Relaxed structures from a DFT study of an O vacancy near the interface of HfSiO4 on Si(001)

They can include metastable forms and reference structures, such as a clean host or a free molecule. Learned potentials proposed many of the starting structures, and made any amorphous part.

A periodic cell (H4Hf19O87Si123), relaxed in r2SCAN:
233
Lattice="10.8885 0 0 0 10.8885 0 -1.2979 0.0441 32.6726" pbc="T T T"
O 9.244 1.424 0.128
O 1.192 3.93 0.058
O 3.583 6.802 0.051
Si 0.248 5.224 0.446
Si 4.823 5.766 0.425
Si 5.63 10.245 0.452
Si 8.104 2.498 0.618
Si 7.428 8.646 0.621
Si 10.352 0.346 0.677
Si 2.271 2.879 0.738
Si 2.556 7.917 0.726
Si 9.319 4.185 1.718
Si 6.476 1.244 1.755
Si 6.44 6.872 1.787
Si 3.839 9.529 1.849
Si 3.835 4.148 1.891
Si 9.187 9.569 1.87
Si 1.033 1.413 2.039
Si 1.096 6.725 2.053
Si 5.178 2.685 3.14
Si 7.875 5.487 3.078
Si 10.547 8.171 3.213
Si 2.454 10.883 3.222
Si 7.847 0.026 3.267
Si 10.566 2.849 3.278
Si 5.114 8.15 3.277
Si 2.494 5.425 3.376
Si 6.544 4.09 4.487
Si 3.79 1.387 4.567
Si 9.206 1.43 4.589
Si 9.174 6.819 4.555
Si 1.062 9.527 4.56
Si 6.486 9.538 4.611
Si 1.062 4.105 4.676
Si 3.803 6.83 4.688
Si 10.59 0.037 5.904
Si 7.855 2.772 5.941
Si 5.196 5.431 5.931
Si 5.125 0.027 5.951
Si 2.422 2.711 5.972
Si 10.555 5.492 5.952
Si 2.4 8.2 5.976
Si 7.843 8.171 5.955
Si 1.046 1.361 7.324
Si 6.492 1.402 7.29
Si 3.796 4.101 7.288
Si 9.21 4.119 7.323
Si 1.025 6.845 7.313
Si 6.503 6.805 7.335
Si 3.76 9.566 7.332
Si 9.224 9.561 7.269
Si 7.851 0.024 8.627
Si 2.415 5.474 8.627
Si 2.398 0.021 8.704
Si -0.319 2.742 8.671
Si 5.143 2.755 8.657
Si 7.859 5.462 8.707
Si -0.325 8.214 8.657
Si 5.119 8.181 8.677
Si 3.786 1.41 10.014
Si 9.18 1.375 10.017
Si 1.066 4.124 9.998
Si 3.738 6.823 10.036
Si 9.212 6.864 10.029
Si 6.499 9.561 10.013
Si 6.473 4.103 10.059
Si 1.027 9.536 10.053
Si -0.29 5.503 11.344
Si 5.133 0.04 11.364
Si 7.811 2.707 11.404
Si 2.452 2.795 11.357
Si 5.104 5.48 11.406
Si 2.381 8.173 11.422
Si 7.836 8.2 11.397
Si -0.359 10.899 11.375
Si 1.068 1.4 12.609
Si 9.209 4.136 12.632
Si 3.781 9.568 12.715
Si 6.433 1.361 12.817
Si 3.768 4.136 12.813
Si 1.025 6.81 12.81
Si 6.448 6.859 12.761
Si 9.176 9.552 12.785
Si -0.253 2.797 13.893
Si 2.388 0.059 13.99
Si 7.832 5.436 14.01
Si 5.105 8.258 14.149
Si 5.085 2.747 14.203
Si 2.416 5.494 14.204
Si -0.38 8.162 14.15
Si 7.779 10.857 14.172
Si 9.251 1.476 15.186
Si 1.004 4.065 15.428
Si 1.069 9.583 15.365
Si 3.618 1.385 15.501
Si 6.513 4.135 15.484
Si 9.065 6.806 15.461
Si 3.767 6.908 15.573
Si 6.47 9.5 15.683
Si -0.222 0.236 16.527
Si 8.234 2.992 16.625
Si -0.558 5.266 16.658
Si 5.561 5.903 16.695
Si 2.611 8.576 16.831
Si 4.839 10.786 16.823
Si 1.957 2.452 16.868
Si 7.285 7.546 16.867
O 9.286 4.119 17.231
O 0.809 1.303 17.294
O 3.771 9.65 17.526
H 9.847 10.458 17.582
O 0.239 6.026 17.849
O 7.932 2.015 17.886
O 5.304 0.8 18.114
H 5.219 5.49 18.078
O 1.874 8.364 18.29
O 2.32 2.933 18.376
O 7.62 7.522 18.471
Hf 0.44 7.118 19.428
Hf 8.834 1.588 19.538
Si 4.79 0.987 19.63
O 3.16 0.605 19.677
O 9.864 8.687 19.744
O -0.225 0.456 19.802
Hf 3.065 9.383 19.84
Hf 1.567 2.056 20.023
O 4.06 7.728 20.012
O 7.68 0.27 20.193
O 5.079 2.459 20.209
O 4.299 5.055 20.249
O -0.15 3.056 20.313
Hf 8.299 7.285 20.302
O 1.881 6.235 20.395
O 1.227 9.164 20.529
Si -0.249 9.877 20.539
O 5.309 10.595 20.504
O 8.263 3.222 20.581
Si 3.464 6.375 20.726
Si 4.256 3.63 21.012
O 2.721 3.161 21.132
O 7.685 8.995 21.311
Si 9.617 3.448 21.419
Si 6.725 10.363 21.415
O 7.112 6.196 21.668
O 1.438 0.935 21.957
O 3.237 9.768 22.061
O -0.712 10.089 22.082
O 9.89 4.719 22.324
O 3.687 6.616 22.292
O 9.563 2.071 22.408
O 9.361 7.383 22.352
O 7.102 0.664 22.521
O 4.951 3.889 22.494
O 5.823 9.316 22.636
Si 2.743 0.285 22.748
O 3.901 1.353 22.952
Si 8.068 1.736 23.228
Si 9.675 6.06 23.228
Hf 7.418 8.028 23.177
Hf 6.549 5.124 23.324
Hf 4.185 8.239 23.298
Hf -0.07 0.394 23.423
O 7.361 3.153 23.476
O 5.782 7.001 23.886
O 2.139 7.981 24.028
O 8.275 5.946 24.077
O 0.101 6.156 24.139
O 1.936 10.87 24.149
Hf 4.666 2.694 24.206
O 8.945 0.93 24.363
O 7.887 9.122 24.686
Si 1.399 6.785 24.857
O 5.804 1.298 24.977
O -0.166 9.979 24.988
O 5.626 4.42 25.186
O 2.485 5.615 25.177
O 4.035 9.183 25.171
O 3.079 3.077 25.33
Hf 1.822 9.375 25.764
Hf 8.917 10.262 25.833
Si 2.575 4.356 26.193
O 1.023 7.619 26.198
Si 5.98 1.087 26.551
Si 4.596 9.263 26.692
O 7.5 0.637 26.923
O -1.002 1.14 26.945
O 1.11 4.242 26.912
O 5.086 10.748 27.043
O 5.731 8.182 27.091
Hf 5.745 4.423 27.217
O 5.69 2.486 27.267
O 1.239 10.569 27.255
O 3.618 4.594 27.444
O 9.021 9.109 27.427
O 3.223 9.077 27.521
O 7.664 4.718 27.734
Si 0.253 0.742 27.829
O 1.175 1.99 28.385
O 5.209 6.146 28.643
Si 5.838 7.646 28.646
Hf 8.448 1.085 28.683
Hf 0.638 4.078 28.761
O 9.604 3.191 28.871
Si 8.507 8.864 28.931
Si 8.685 4.588 28.982
O 7.417 7.655 29.045
O 3.582 0.829 29.061
O -0.881 5.594 29.055
O -0.557 0.289 29.193
O 5.288 3.801 29.522
O 7.877 10.252 29.465
Si 2.351 1.679 29.572
O 1.654 5.7 29.625
O 4.94 8.566 29.603
Hf 3.707 5.034 29.692
Hf 3.376 9.767 29.678
O 7.202 2.059 29.775
O -1.049 8.495 29.842
O 2.442 3.293 29.884
O 1.647 8.754 29.934
O 7.762 4.531 30.326
Si 6.578 3.387 30.417
Hf 0.219 7.002 30.405
O 1.615 0.652 30.6
Hf 0.224 10.09 30.755
O 3.99 5.378 31.583
O 3.861 10.252 31.569
O -0.931 6.096 31.714
O 6.121 3.183 31.944
H 6.548 8.289 31.922
O -1.029 10.798 32.037
O 0.413 8.425 32.064
H 1.673 2.218 32.318

A periodic cell (H4Hf19O87Si123), relaxed in r2SCAN:
233
Lattice="10.8885 0 0 0 10.8885 0 -1.2979 0.0441 32.6726" pbc="T T T"
O 9.262 1.432 0.131
O 1.221 3.94 0.054
O 3.609 6.818 0.061
Si 0.269 5.228 0.443
Si 4.843 5.775 0.424
Si 5.644 10.249 0.434
Si 8.121 2.505 0.62
Si 7.45 8.653 0.611
Si 10.367 0.35 0.678
Si 2.297 2.887 0.736
Si 2.568 7.928 0.714
Si 9.345 4.185 1.72
Si 6.498 1.242 1.753
Si 6.469 6.876 1.781
Si 3.86 9.533 1.842
Si 3.862 4.153 1.891
Si 9.207 9.572 1.87
Si 1.059 1.416 2.033
Si 1.121 6.729 2.049
Si 5.207 2.688 3.139
Si 7.905 5.492 3.077
Si 10.575 8.175 3.21
Si 2.484 10.888 3.218
Si 7.872 0.028 3.267
Si 10.596 2.849 3.278
Si 5.142 8.153 3.269
Si 2.522 5.431 3.373
Si 6.579 4.088 4.486
Si 3.823 1.387 4.566
Si 9.24 1.427 4.59
Si 9.207 6.819 4.555
Si 1.097 9.527 4.558
Si 6.517 9.535 4.61
Si 1.096 4.104 4.674
Si 3.839 6.829 4.685
Si 5.161 0.026 5.949
Si 10.629 0.034 5.906
Si 7.893 2.77 5.943
Si 5.233 5.429 5.931
Si 2.459 2.711 5.972
Si 10.591 5.491 5.951
Si 2.439 8.198 5.975
Si 7.879 8.169 5.955
Si 1.089 1.356 7.327
Si 6.533 1.394 7.292
Si 3.838 4.095 7.29
Si 9.253 4.115 7.324
Si 1.069 6.839 7.311
Si 6.545 6.799 7.337
Si 3.804 9.561 7.333
Si 9.267 9.553 7.271
Si 7.898 0.016 8.629
Si 2.457 5.466 8.629
Si 2.446 0.016 8.708
Si -0.273 2.739 8.674
Si 5.186 2.748 8.66
Si 7.905 5.456 8.711
Si -0.277 8.205 8.66
Si 5.167 8.177 8.679
Si 3.838 1.399 10.024
Si 9.229 1.368 10.017
Si 1.118 4.112 10.009
Si 3.786 6.815 10.033
Si 9.269 6.848 10.035
Si 6.557 9.547 10.021
Si 6.523 4.091 10.06
Si 1.078 9.529 10.054
Si 5.199 0.034 11.371
Si 7.863 2.696 11.411
Si 2.503 2.779 11.374
Si -0.239 5.484 11.361
Si 5.152 5.47 11.401
Si 2.437 8.165 11.423
Si 7.903 8.186 11.409
Si -0.305 10.897 11.374
Si 1.114 1.385 12.63
Si 9.262 4.11 12.654
Si 3.848 9.557 12.71
Si 6.499 1.349 12.837
Si 3.835 4.12 12.817
Si 1.083 6.802 12.814
Si 6.513 6.829 12.755
Si 9.244 9.553 12.791
Si -0.217 2.762 13.937
Si 2.456 0.042 13.994
Si 7.867 5.392 14.033
Si 5.192 8.248 14.132
Si 5.156 2.741 14.224
Si 2.477 5.475 14.2
Si -0.304 8.171 14.155
Si 7.859 10.855 14.202
Si 9.327 1.436 15.285
Si 1.064 4.049 15.435
Si 9.107 6.815 15.419
Si 1.169 9.565 15.392
Si 3.677 1.38 15.499
Si 3.881 6.872 15.532
Si 6.605 4.064 15.558
Si 6.539 9.492 15.691
Si -0.116 0.189 16.602
Si -0.519 5.285 16.605
Si 5.638 5.868 16.704
Si 8.339 2.935 16.78
Si 2.767 8.53 16.8
Si 4.91 10.797 16.822
Si 2.023 2.444 16.888
Si 7.347 7.525 16.876
O 9.33 4.18 17.224
O 0.908 1.273 17.362
O 3.858 9.646 17.522
H 10.002 10.32 17.619
O 0.199 6.121 17.799
O 5.361 0.833 18.105
O 8.191 2.022 18.09
H 5.259 5.515 18.095
O 2.096 8.165 18.251
O 2.381 2.989 18.367
O 7.687 7.48 18.485
Hf 0.647 7.211 19.312
O 3.157 0.663 19.619
Si 4.786 1.022 19.601
O -0.332 0.451 19.834
O 9.938 8.512 19.802
Hf 3.226 9.451 19.919
Hf 8.844 1.786 19.96
Hf 1.489 2.14 19.984
O -0.152 3.28 20.088
O 4.165 7.748 20.083
O 5.091 2.466 20.227
O 4.34 5.061 20.244
O 7.521 0.418 20.305
O 1.282 9.254 20.291
O 8.311 3.68 20.423
O 1.957 6.274 20.36
Hf 8.232 7.262 20.369
Si -0.233 9.847 20.501
O 5.211 10.552 20.464
Si 9.69 4.552 20.596
Si 3.539 6.387 20.742
Si 4.239 3.635 21.006
O 2.695 3.198 21.089
O 7.612 8.986 21.244
Si 6.645 10.377 21.422
O 7.019 6.242 21.653
O 1.388 0.968 21.882
O 3.176 9.777 22.047
O 9.338 1.666 22.109
O -0.603 9.898 22.07
O 9.982 4.743 22.228
O 3.662 6.582 22.321
O 9.304 7.348 22.304
O 4.906 3.895 22.496
O 5.753 9.242 22.589
Si 2.67 0.316 22.707
O 6.927 0.557 22.661
O 3.846 1.367 22.905
Si 8.025 1.669 23.121
Si 9.685 6.019 23.176
Hf 7.365 8.008 23.184
Hf -0.178 0.407 23.306
Hf 6.561 5.044 23.328
Hf 4.161 8.201 23.335
O 7.323 3.103 23.372
O 5.762 6.98 23.919
O 8.274 5.894 24.02
O 2.103 8.003 24.01
O 0.062 6.194 24.146
O 1.862 10.914 24.096
Hf 4.595 2.684 24.191
O 8.912 1.002 24.354
O 7.868 9.141 24.648
Si 1.355 6.824 24.859
O -0.22 10.032 24.95
O 5.678 1.293 25.016
O 5.636 4.392 25.163
O 2.452 5.67 25.2
O 3.991 9.227 25.165
O 3.031 3.12 25.318
Hf 1.755 9.438 25.713
Hf 8.877 10.326 25.791
Si 2.542 4.395 26.195
O 0.97 7.684 26.179
Si 5.92 1.097 26.579
Si 4.544 9.271 26.693
O 7.46 0.684 26.913
O -1.039 1.18 26.944
O 1.083 4.278 26.921
O 5.67 8.166 27.06
O 5.077 10.73 27.096
Hf 5.724 4.426 27.207
O 1.222 10.63 27.213
O 5.635 2.498 27.296
O 3.6 4.618 27.436
O 8.995 9.175 27.399
O 3.173 9.096 27.521
O 7.642 4.719 27.727
Si 0.226 0.778 27.813
O 1.149 2.018 28.389
O 5.205 6.146 28.639
Si 5.818 7.652 28.617
Hf 8.424 1.1 28.671
Hf 0.616 4.098 28.768
O 9.586 3.21 28.878
Si 8.49 8.894 28.899
Si 8.663 4.603 28.978
O -0.906 5.615 29.048
O 7.402 7.68 28.994
O 3.555 0.849 29.055
O -0.572 0.303 29.177
O 5.266 3.81 29.537
O 7.857 10.27 29.461
Si 2.327 1.699 29.571
O 1.636 5.721 29.628
O 4.924 8.569 29.583
Hf 3.695 5.048 29.689
Hf 3.365 9.78 29.655
O 7.189 2.078 29.776
O -1.068 8.511 29.814
O 2.424 3.313 29.885
O 1.633 8.776 29.919
O 7.74 4.556 30.321
Si 6.564 3.404 30.421
Hf 0.195 7.019 30.388
O 1.592 0.674 30.602
Hf 0.213 10.103 30.733
O 3.994 5.389 31.579
O 3.864 10.264 31.556
O -0.932 6.101 31.711
H 6.578 8.293 31.915
O 6.129 3.195 31.955
O -1.027 10.793 32.036
O 0.419 8.427 32.051
H 1.706 2.227 32.319

A periodic cell (H4Hf19O87Si123, charge +2), relaxed in r2SCAN:
233
Lattice="10.8885 0 0 0 10.8885 0 -1.2979 0.0441 32.6726" pbc="T T T"
O 1.203 3.946 0.022
O 3.577 6.803 0.018
O 9.232 1.442 0.05
Si 4.822 5.771 0.408
Si 5.641 10.26 0.443
Si 0.235 5.211 0.464
Si 8.075 2.499 0.561
Si 7.437 8.654 0.599
Si 10.338 0.379 0.658
Si 2.269 2.881 0.711
Si 2.564 7.914 0.728
Si 9.303 4.17 1.697
Si 6.491 1.243 1.752
Si 6.453 6.875 1.764
Si 3.852 9.532 1.837
Si 9.2 9.578 1.848
Si 3.847 4.138 1.867
Si 1.033 1.424 2.026
Si 1.108 6.719 2.053
Si 5.198 2.688 3.132
Si 7.888 5.49 3.067
Si 10.567 8.182 3.203
Si 2.466 10.889 3.208
Si 7.873 0.028 3.261
Si 10.572 2.851 3.271
Si 5.135 8.15 3.264
Si 2.52 5.42 3.366
Si 6.571 4.086 4.483
Si 9.202 6.818 4.545
Si 3.814 1.383 4.558
Si 9.236 1.422 4.593
Si 1.093 9.524 4.557
Si 6.516 9.533 4.604
Si 1.085 4.101 4.668
Si 3.836 6.822 4.68
Si 5.16 0.024 5.945
Si 10.63 0.032 5.909
Si 7.889 2.769 5.942
Si 5.232 5.427 5.933
Si 2.455 2.708 5.968
Si 10.59 5.494 5.95
Si 2.441 8.193 5.973
Si 7.879 8.168 5.952
Si 1.095 1.351 7.331
Si 6.535 1.391 7.293
Si 3.839 4.089 7.29
Si 9.255 4.111 7.324
Si 1.075 6.835 7.317
Si 6.55 6.795 7.338
Si 9.271 9.549 7.273
Si 3.81 9.554 7.333
Si 7.906 0.016 8.633
Si 2.466 5.459 8.637
Si -0.267 2.735 8.676
Si 5.193 2.747 8.665
Si 7.912 5.454 8.716
Si -0.266 8.207 8.666
Si 5.176 8.172 8.684
Si 2.456 10.899 8.712
Si 3.851 1.392 10.028
Si 9.242 1.364 10.027
Si 1.125 4.101 10.016
Si 3.802 6.805 10.042
Si 9.286 6.843 10.039
Si 6.572 9.541 10.024
Si 6.535 4.087 10.072
Si 1.09 9.527 10.068
Si 5.219 0.03 11.375
Si 7.888 2.7 11.424
Si 2.509 2.763 11.38
Si -0.222 5.481 11.371
Si 5.169 5.464 11.423
Si 2.449 8.151 11.43
Si 7.929 8.187 11.411
Si -0.289 10.899 11.396
Si 1.128 1.383 12.668
Si 9.29 4.113 12.679
Si 3.864 9.545 12.705
Si 6.53 1.342 12.838
Si 3.83 4.107 12.823
Si 1.1 6.79 12.835
Si 6.556 6.827 12.762
Si 9.273 9.54 12.812
Si -0.179 2.792 13.984
Si 2.469 10.892 14.009
Si 7.916 5.41 14.066
Si 5.228 8.25 14.116
Si 5.163 2.724 14.202
Si 2.477 5.453 14.233
Si -0.277 8.155 14.193
Si 7.902 10.859 14.213
Si 9.378 1.437 15.306
Si 3.7 1.35 15.479
Si 6.594 4.066 15.517
Si 3.935 6.849 15.502
Si 9.169 6.807 15.506
Si 1.204 9.525 15.452
Si 1.082 4.058 15.55
Si 6.57 9.486 15.681
Si -0.059 0.187 16.631
Si 8.288 2.937 16.721
Si 5.672 5.86 16.712
Si -0.532 5.257 16.772
Si 2.86 8.468 16.809
Si 4.938 10.776 16.8
Si 2.107 2.412 16.914
Si 7.36 7.539 16.887
O 9.234 4.178 17.254
O 1.01 1.215 17.429
O 3.921 9.599 17.578
H 10.007 10.335 17.622
O 8.024 2.038 18.035
O 5.374 0.85 18.067
H 5.27 5.523 18.105
O 0.055 5.982 18.142
O 2.35 7.96 18.331
O 2.549 2.905 18.39
O 7.638 7.549 18.534
Hf 0.876 7.158 19.407
Si 4.787 0.976 19.548
O 3.184 0.546 19.601
Hf 8.946 1.727 19.72
O -0.204 2.828 19.651
O -0.35 0.211 19.811
Hf 1.47 1.999 19.887
O 10.041 8.254 19.936
Hf 3.299 9.398 19.893
O 7.626 0.359 20.311
O 5.085 2.354 20.306
O 1.351 9.157 20.296
O 4.36 4.951 20.378
Hf 8.117 7.342 20.413
O 5.26 10.478 20.366
Si -0.201 9.689 20.55
O 4.092 7.721 20.63
O 8.194 3.301 20.74
O 1.98 6.182 20.68
Si 3.569 6.213 21.009
O 2.648 3.092 21.128
Si 4.184 3.478 21.071
O 7.636 9.007 21.264
Si 6.658 10.394 21.343
O 6.792 6.369 21.631
O 1.411 0.915 21.894
O -0.597 9.83 22.11
O 3.206 9.857 22.055
O 9.816 1.936 22.247
Si 8.895 3.268 22.165
O 9.182 7.228 22.286
O 5.743 9.255 22.547
O 6.815 0.57 22.593
O 4.86 3.716 22.608
O 9.683 4.613 22.562
O 3.969 6.22 22.602
Si 2.666 0.342 22.769
O 3.855 1.323 23.197
Hf 4.03 8.245 23.192
Hf -0.177 0.398 23.29
O 7.68 3.058 23.3
Hf 5.973 5.45 23.28
Si 9.403 6 23.333
Hf 7.325 8.118 23.263
Si 7.469 1.483 23.699
O 1.983 7.888 23.771
O 7.914 6.026 24.037
O 5.654 7.249 24.079
O 1.811 10.893 24.124
O -0.21 6.277 24.263
O 8.809 0.87 24.355
Hf 4.46 2.766 24.402
O 7.777 9.241 24.727
O 6.249 1.599 24.834
Si 1.231 6.828 24.757
O -0.247 9.99 24.967
O 5.461 4.522 25.118
O 2.255 5.608 25.089
O 3.84 9.056 25.069
O 2.813 3.123 25.361
Hf 1.719 9.459 25.732
Hf 8.939 10.272 25.898
O 1.016 7.688 26.116
Si 2.361 4.442 26.203
Si 5.996 1.175 26.438
O 4.966 10.872 26.402
Si 4.516 9.327 26.535
O 5.314 2.545 26.885
O 7.388 0.686 27.025
O 9.782 1.143 26.98
O 0.931 4.338 26.965
O 5.698 8.365 27.063
Hf 5.608 4.514 27.221
O 1.109 10.566 27.249
O 3.476 4.705 27.383
O 8.973 9.126 27.477
O 3.208 9.271 27.455
O 7.543 4.644 27.702
Si 0.177 0.77 27.852
O 1.127 2.022 28.338
O 5.129 6.22 28.514
Si 5.764 7.726 28.591
Hf 8.389 1.096 28.768
Hf 0.527 4.088 28.817
O 3.604 0.884 28.945
O 9.496 3.17 28.91
Si 8.579 4.576 28.969
O -0.996 5.581 29.048
O 7.336 7.68 29.015
Si 8.447 8.873 28.98
O -0.597 0.331 29.233
O 5.195 3.853 29.383
Si 2.362 1.711 29.478
O 7.819 10.258 29.522
O 1.56 5.71 29.643
O 4.854 8.587 29.576
O 7.015 2.089 29.656
Hf 3.593 5.103 29.671
Hf 3.331 9.841 29.691
O 2.413 3.32 29.828
O -1.104 8.513 29.877
O 1.63 8.777 29.914
O 7.63 4.546 30.289
Si 6.441 3.412 30.36
O 1.666 0.627 30.483
Hf 0.149 7.023 30.458
Hf 0.228 10.103 30.759
O 3.965 5.393 31.533
O 3.871 10.313 31.549
O -0.994 6.095 31.723
O 6.026 3.16 31.886
H 6.555 8.302 31.896
O -1.007 10.841 32.026
O 0.401 8.427 32.061
H 1.648 2.215 32.273

A periodic cell (H4Hf19O87Si123, charge +1, net moment 1 μB), relaxed in r2SCAN:
233
Lattice="10.8885 0 0 0 10.8885 0 -1.2979 0.0441 32.6726" pbc="T T T"
O 1.185 3.922 0.034
O 3.565 6.786 0.01
O 9.224 1.42 0.06
Si 4.814 5.755 0.387
Si 0.23 5.201 0.453
Si 5.643 10.258 0.481
Si 8.071 2.486 0.556
Si 7.429 8.644 0.62
Si 10.332 0.36 0.667
Si 2.256 2.861 0.717
Si 2.554 7.896 0.727
Si 9.291 4.163 1.689
Si 6.487 1.243 1.765
Si 6.433 6.86 1.763
Si 3.835 9.517 1.843
Si 3.836 4.128 1.858
Si 9.189 9.568 1.862
Si 1.017 1.411 2.036
Si 1.095 6.705 2.051
Si 5.179 2.681 3.133
Si 7.867 5.475 3.061
Si 10.552 8.166 3.204
Si 2.445 10.872 3.211
Si 7.859 0.021 3.27
Si 10.55 2.843 3.27
Si 5.113 8.133 3.266
Si 2.502 5.404 3.362
Si 6.546 4.081 4.482
Si 9.175 6.808 4.539
Si 3.79 1.374 4.553
Si 9.213 1.419 4.597
Si 1.066 9.514 4.559
Si 6.49 9.524 4.601
Si 1.062 4.093 4.666
Si 3.808 6.811 4.681
Si 5.129 0.015 5.941
Si 10.601 0.024 5.908
Si 7.858 2.763 5.941
Si 5.203 5.418 5.931
Si 10.56 5.486 5.944
Si 7.85 8.158 5.948
Si 2.426 2.697 5.963
Si 2.408 8.184 5.972
Si 1.061 1.346 7.325
Si 6.497 1.387 7.287
Si 3.805 4.082 7.285
Si 9.22 4.109 7.318
Si 1.035 6.832 7.313
Si 6.515 6.791 7.333
Si 9.233 9.545 7.269
Si 3.772 9.55 7.327
Si 7.862 0.011 8.625
Si 2.425 5.453 8.626
Si -0.305 2.731 8.666
Si 5.154 2.739 8.663
Si 7.874 5.45 8.71
Si -0.311 8.202 8.663
Si 5.134 8.167 8.674
Si 2.414 10.893 8.707
Si 3.8 1.391 10.023
Si 9.198 1.364 10.012
Si 1.079 4.103 10.004
Si 3.756 6.801 10.029
Si 9.232 6.846 10.038
Si 6.517 9.544 10.013
Si 6.495 4.084 10.064
Si 1.044 9.525 10.062
Si 5.159 0.024 11.369
Si 7.848 2.696 11.415
Si 2.458 2.769 11.371
Si -0.27 5.482 11.358
Si 5.122 5.461 11.407
Si 2.401 8.145 11.419
Si 7.859 8.191 11.403
Si -0.344 10.898 11.381
Si 1.068 1.39 12.646
Si 9.245 4.118 12.67
Si 3.807 9.535 12.704
Si 6.476 1.341 12.817
Si 3.784 4.114 12.81
Si 1.048 6.788 12.822
Si 6.478 6.836 12.759
Si 9.201 9.548 12.793
Si -0.222 2.798 13.978
Si 7.858 5.428 14.037
Si 2.398 10.893 13.979
Si 5.143 8.236 14.144
Si 5.118 2.725 14.182
Si 2.439 5.465 14.221
Si -0.356 8.152 14.153
Si 7.818 10.851 14.202
Si 9.273 1.466 15.264
Si 3.66 1.33 15.432
Si 1.094 9.539 15.397
Si 1.069 4.062 15.53
Si 6.519 4.116 15.486
Si 9.104 6.811 15.482
Si 3.817 6.874 15.562
Si 6.503 9.465 15.692
Si -0.157 0.218 16.562
Si 8.227 3.015 16.671
Si -0.525 5.298 16.717
Si 5.597 5.884 16.718
Si 2.657 8.501 16.848
Si 4.844 10.74 16.786
Si 2.099 2.39 16.876
Si 7.321 7.532 16.922
O 9.251 4.196 17.206
O 0.932 1.255 17.277
O 3.786 9.605 17.538
H 9.94 10.452 17.641
O 5.321 0.821 18.023
O 7.974 2.167 18.023
O 0.106 6.066 18.014
H 5.234 5.472 18.097
O 1.996 8.174 18.341
O 2.631 2.739 18.362
O 7.631 7.531 18.547
Hf 9.226 1.909 19.504
Hf 0.55 7.146 19.545
Si 4.866 0.97 19.556
O 0.009 3.002 19.604
O 3.302 0.459 19.721
O 0.006 0.414 19.777
O 9.875 8.624 19.839
Hf 3.099 9.311 19.889
Hf 1.588 1.996 19.959
O 8.266 0.258 20.109
O 5.123 2.418 20.205
O 4.161 7.702 20.235
O 4.375 4.97 20.285
Hf 8.195 7.39 20.435
O 5.641 10.681 20.378
O 1.232 9.079 20.516
Si -0.223 9.889 20.541
O 1.994 6.274 20.561
O 8.415 3.104 20.824
Si 3.598 6.288 20.833
Si 4.25 3.525 21.015
Si 7.121 10.62 21.071
O 2.727 3.112 21.169
O 7.503 9.069 21.378
O 6.849 6.404 21.665
O 1.553 0.869 21.938
O 3.237 9.714 22.041
O -0.697 10.126 22.068
Si 9.105 3.326 22.251
O 7.099 0.656 22.407
O 9.643 4.823 22.436
O 3.99 6.322 22.425
O 9.163 7.448 22.425
O -0.66 2.224 22.578
O 4.933 3.723 22.554
Si 2.791 0.224 22.773
O 5.56 9.246 22.999
O 3.982 1.231 23.148
O 7.835 3.074 23.328
Hf 6.066 5.434 23.255
Si 9.378 6.132 23.347
Hf 7.179 8.191 23.33
Hf -0.026 0.477 23.366
Hf 3.986 8.161 23.373
Si 7.592 1.493 23.664
O 1.871 7.925 23.906
O 7.914 6.024 24.072
O 5.598 7.078 24.19
O 1.963 10.817 24.165
Hf 4.509 2.73 24.312
O 8.885 0.841 24.358
O -0.256 6.254 24.351
O 6.312 1.533 24.739
O 7.766 9.216 24.833
Si 1.17 6.808 24.858
O -0.173 9.983 24.983
O 5.523 4.426 25.099
O 2.248 5.605 25.103
O 2.866 3.111 25.286
O 3.773 8.858 25.281
Hf 1.712 9.391 25.783
Hf 8.989 10.239 25.895
Si 2.4 4.399 26.168
Si 6.042 1.111 26.347
O 0.994 7.63 26.251
O 4.985 10.827 26.303
Si 4.533 9.311 26.639
O 5.386 2.475 26.846
O 0.979 4.263 26.949
O 7.415 0.629 26.986
O 9.811 1.125 26.999
Hf 5.641 4.449 27.169
O 5.74 8.398 27.185
O 1.101 10.497 27.317
O 3.518 4.649 27.353
O 8.998 9.109 27.5
O 3.27 9.321 27.617
O 7.568 4.606 27.695
Si 0.191 0.736 27.885
O 1.157 1.979 28.356
O 5.155 6.177 28.512
Hf 8.39 1.059 28.743
Si 5.78 7.683 28.672
Hf 0.555 4.055 28.8
O 9.522 3.146 28.905
O 3.647 0.86 29.011
Si 8.602 4.548 28.96
O -0.971 5.556 29.041
Si 8.458 8.847 28.992
O 7.36 7.642 29.081
O -0.604 0.327 29.266
O 5.209 3.807 29.376
Si 2.386 1.678 29.505
O 7.819 10.232 29.526
Hf 3.625 5.074 29.645
O 1.586 5.686 29.619
O 7.043 2.057 29.661
O 4.849 8.482 29.695
Hf 3.352 9.798 29.738
O 2.427 3.296 29.836
O -1.086 8.494 29.887
O 1.639 8.736 29.963
Si 6.459 3.383 30.347
O 7.649 4.517 30.281
Hf 0.176 7.001 30.441
O 1.674 0.593 30.503
Hf 0.226 10.078 30.771
O 3.967 5.376 31.521
O 3.892 10.321 31.593
O -0.975 6.074 31.712
O 6.035 3.14 31.876
H 6.546 8.305 31.915
O -1.003 10.815 32.049
O 0.379 8.406 32.077
H 1.631 2.188 32.281
